Computed values

crystal & theory & distance to the nearest Al atom (at its lowest site) [Å] & height above the clean surface's outermost atom (at its lowest site) [Å] & magnitude of its Hirshfeld spin moment (at its lowest site) [μB] \\
\hline
a single Zr adatom on Al(111) & r²SCAN+rVV10 & 2.47 & 1.74 & 0.00 \\